Calculated properties

| crystal | symmetry | case | method | remark | result |
|---|---|---|---|---|---|
| zinc-blende ZnS | F-43m | Pt on Zn's site | DD-RSH-CAM | a charge may not be stable | highest thermodynamically stable charge state 2 e; lowest value of q among the stable charge states -2 e |
| AlGaSb2 | #115 | Na_{Al} center, chemically ordered alloy | r2SCAN+rVV10 with HSE06 band edges | a further charge may be stable | highest thermodynamically stable charge state 0.00 e; lowest value of q among the stable charge states -2 e |
| zinc-blende AlP | F-43m | Nb on Al's site | r2SCAN with HSE06 band edges | - | highest thermodynamically stable charge state 2 e; lowest value of q among the stable charge states 0.00 e |
| Aurivillius-phase Bi2O9SrTa2 | #36 | Cd_{Ta} center | r2SCAN with HSE06 band edges | a further charge may be stable | highest thermodynamically stable charge state 1 e; lowest value of q among the stable charge states -3 e |
| Al3GaP4 | #215 | Cr_{Ga} center, chemically ordered alloy | DD-RSH-CAM | this method missed its lab check | highest thermodynamically stable charge state 1 e; lowest value of q among the stable charge states -1 e |
| S3SeZn4 | #215 | Cl_{Se} center, chemically ordered alloy | DD-RSH-CAM | this method missed its lab check | highest thermodynamically stable charge state 1 e |
| ferroelectric LiO3Ta | - | Na_{Ta} center | r2SCAN with HSE06 band edges | a further charge may be stable | highest thermodynamically stable charge state 0.00 e; lowest value of q among the stable charge states -4 e |
| MgZnO2 | Pmc21 | Ce on Mg's site, an ordered alloy | HSE | a further charge may be stable; not checked against measurements | highest thermodynamically stable charge state 2 e; lowest value of q among the stable charge states 0.00 e |
| normal spinel Al2MgO4 | - | vanadium replacing Al | r2SCAN with HSE06 band edges | this method missed its lab check | highest thermodynamically stable charge state 2 e; lowest value of q among the stable charge states -1 e |
| 3R-MoS2 | - | Bi_{S} center, at the 3a Wyckoff position with 3 Mo nearest neighbours, average distance 2.40 Å | HSE | not checked against measurements | highest thermodynamically stable charge state 0.00 e; lowest value of q among the stable charge states -1 e |
| wurtzite CdS | P63mc | Ir on Cd's site | r2SCAN+rVV10 with HSE06 band edges | a charge may not be stable | highest thermodynamically stable charge state 3 e |
| Al3As4In | #215 | Be_{In} center, chemically ordered alloy | HSE | not checked against measurements | highest thermodynamically stable charge state 0.00 e; lowest value of q among the stable charge states -1 e |
| MgZnSe2 | P-4m2 | Li on Mg's site, an ordered alloy | r2SCAN+rVV10 with HSE06 band edges | this method missed its lab check | highest thermodynamically stable charge state 1 e; lowest value of q among the stable charge states -1 e |
| zinc-blende CdTe | F-43m | Ge on Cd's site | HSE | a further charge may be stable | highest thermodynamically stable charge state 2 e; lowest value of q among the stable charge states 0.00 e |
| GaSb-I | - | Ba_{Ga} center | r2SCAN+rVV10 with HSE06 band edges | this method missed its lab check | highest thermodynamically stable charge state 1 e; lowest value of q among the stable charge states -1 e |
| Al4AsSb3 | #215 | Ti_{Al} center, chemically ordered alloy | r2SCAN+rVV10 with HSE06 band edges | this method missed its lab check | highest thermodynamically stable charge state 1 e; lowest value of q among the stable charge states -1 e |
| cubic BN | - | Sr_{B} center | r2SCAN with HSE06 band edges | a further charge may be stable; this method missed its lab check | highest thermodynamically stable charge state 1 e; lowest value of q among the stable charge states -1 e |
| ordered GeSe0.25S0.75 | P-1 | substitutional gadolinium on the germanium site, atomically ordered alloy, substitution at the 2i Wyckoff site, 3 neighbouring S atoms, average site–S distance 2.44 Å | HSE | a further charge may be stable; this method missed its lab check | highest thermodynamically stable charge state 1 e; lowest value of q among the stable charge states 0.00 e |
| rhombohedral Sb2Te3 | R-3m | Pb on Sb's site | DD-RSH-CAM | this method missed its lab check | highest thermodynamically stable charge state 0.00 e; lowest value of q among the stable charge states -1 e |
| luzonite-type AlAs4Ga3 | - | Rh_{Al} center, chemically ordered alloy | DD-RSH-CAM | a charge may not be stable | highest thermodynamically stable charge state 2 e; lowest value of q among the stable charge states -2 e |
| α-TeO2 | P41212 | Y on Te's site | r2SCAN with HSE06 band edges | a further charge may be stable; this method missed its lab check | highest thermodynamically stable charge state 2 e; lowest value of q among the stable charge states -1 e |
| rhombohedral Bi2Se3 | R-3m | Si on Bi's site | HSE | this method missed its lab check | highest thermodynamically stable charge state 1 e; lowest value of q among the stable charge states 0.00 e |
| stibnite S3Sb2 | #62 | Li_{Sb} center, 4c Wyckoff site, 6 S neighbors, mean distance 2.84 Å | DD-RSH-CAM | a further charge may be stable; a lower state may be missing | highest thermodynamically stable charge state 0.00 e; lowest value of q among the stable charge states -2 e |
| alpha-OSn | - | vanadium replacing Sn | HSE | a charge may not be stable; this method missed its lab check | highest thermodynamically stable charge state 1 e; lowest value of q among the stable charge states 0.00 e |
| AlInP2 | #115 | Na_{In} center | DD-RSH-CAM | a further charge may be stable | highest thermodynamically stable charge state 1 e; lowest value of q among the stable charge states -2 e |
| AlAs8Ga7 | #216 | P_{Ga} center, alloy with ordered site occupancy, 4a crystallographic site with 4 adjacent arsenic atoms, 2.46 Å away on average | HSE | - | highest thermodynamically stable charge state 2 e; lowest value of q among the stable charge states 0.00 e |
| zircon (O4SiZr) | - | vanadium replacing Si | HSE | this method missed its lab check | highest thermodynamically stable charge state 1 e |
| O4SnZn2 | #91 | Na_{Zn} center, at the 4a Wyckoff position with 6 O nearest neighbours, average distance 2.12 Å | r2SCAN with HSE06 band edges | a further charge may be stable; this method missed its lab check | highest thermodynamically stable charge state 0.00 e; lowest value of q among the stable charge states -1 e |
| Al7BN8 | #8 | Nb_{B} center, chemically ordered alloy | DD-RSH-CAM | - | highest thermodynamically stable charge state 2 e |
| MgSe4Zn3 | #215 | Hf_{Mg} center, chemically ordered alloy | r2SCAN with HSE06 band edges | a further charge may be stable | highest thermodynamically stable charge state 2 e; lowest value of q among the stable charge states 0.00 e |
| AlSb | F-43m | Li on Al's site | r2SCAN+rVV10 with HSE06 band edges | a further charge may be stable | highest thermodynamically stable charge state 0.00 e; lowest value of q among the stable charge states -2 e |
| hafnon (HfO4Si) | - | Ce_{Hf} center | HSE | a further charge may be stable; not checked against measurements | highest thermodynamically stable charge state 0.00 e; lowest value of q among the stable charge states -1 e |